Calculated properties

bare Ir(111), surface Ir atom (bonded to 9 Ir, and to Cl of the adsorbate; level with the adsorbate-free surface's top heavy atom; one of 6 alike) beside the adsorbed product of the step SiH2Cl* → SiH2* + Cl* (earlier: SiH2Cl2 dissociates at its bond to Cl), coverage 0.98 per nm² by RPBE ΔSCF on r²SCAN+rVV10 geometries (remark: its lab check passed, but had no case like this; one H had left the Si atom beforehand, which the equation doesn't show; the product may have lower forms) -> Ir 4f7/2 core-electron binding energy (CEBE) from EF on a scale anchored to one measured line 60.45 eV, Ir 4f7/2 BE shift from the substrate signal -0.36 eV